Computed values

| Formula | Symmetry | System | Method | Ionisation energy [eV] |
|---|---|---|---|---|
| Mn1 O6 P2 (11-1) surface | C2/c, monoclinic | terminated by O (out of P2O2), with P (out of PO), O (out of MnO), O, O and 2 O beneath, from the bulk band edges | r²SCAN+U | 8.16 |
| Ni3 O4 (111) surface | Cmmm, orthorhombic | O-terminated, with O and 2 Ni beneath, from the bulk band edges | r²SCAN+U | 7.00 |